{"formula": "α-cristobalite SiO2(101) with 4.9 single silanols per nm²", "case": "C atom (in C2H4O; bonded to 3 H and C) of reacted MeCHO (turned into C2H5O2 (with OH from the slab, on Si)), coverage 0.61 per nm²", "xc": "HSE06 ΔSCF on r2SCAN+rVV10 geometries", "remark": "its lab check passed, but had no case like this; other products may be lower", "C 1s BE (vs. E_vac of the adsorbate-free surface, one-point calibration to experiment) [eV]": 290.61}